{"formula": "NbO2", "sg": "C2/m", "xc": "WC", "mean density of states in a window of roughly ±0.4 eV centred on E_F [states/eV per atom]": 0.326}
{"formula": "CoRhAl₂", "sg": "Imm2", "case": "with the lattice vectors of CoNiAl₂", "xc": "PBEsol", "remark": "doubtful", "mean density of states in a window of roughly ±0.4 eV centred on E_F [states/eV per atom]": 0.351}
{"formula": "TiMo₂ReS₈", "sg": "Pmm2", "case": "biaxially strained by +1% in the (010) plane, cell otherwise fixed", "xc": "GFN1-xTB (tight binding)", "mean density of states in a window of roughly ±0.4 eV centred on E_F [states/eV per atom]": 0.578}
{"formula": "TaMnB₄", "sg": "P6₃mc", "case": "ferromagnetic", "xc": "PBEsol", "mean density of states in a window of roughly ±0.4 eV centred on E_F [states/eV per atom]": 0.394, "spin polarization P close to the Fermi level [%]": 17.94, "largest atomic spin magnetic moment [μ_B]": 1.300}
{"formula": "Co₂OS", "sg": "P4̄m2", "case": "ferromagnetic", "xc": "PBE", "mean density of states in a window of roughly ±0.4 eV centred on E_F [states/eV per atom]": 1.057, "spin polarization P close to the Fermi level [%]": -60.99, "largest atomic spin magnetic moment [μ_B]": 0.898}
{"formula": "RbFe₂Bi₂", "sg": "I4/mmm", "case": "spin-paired calculation", "xc": "PBEsol", "mean density of states in a window of roughly ±0.4 eV centred on E_F [states/eV per atom]": 1.310, "ΔE relative to the FM-initialized calculation [meV per Fe atom]": 440.3}
{"formula": "Si₈C₇Ge", "sg": "Pm", "case": "+2.4% uniaxial deformation along [001], cell otherwise fixed", "xc": "PBE", "mean density of states in a window of roughly ±0.4 eV centred on E_F [states/eV per atom]": 0.080, "E_strain [meV per atom]": 7.484, "longitudinal stress in uniaxial tension (+) or compression (−) [GPa]": 9.035}
{"formula": "HfZr4S5Se5", "sg": "P3m1", "case": "on the lattice of HfTi4S5Se5", "xc": "PBE+D3(BJ)", "mean density of states in a window of roughly ±0.4 eV centred on E_F [states/eV per atom]": 0.190}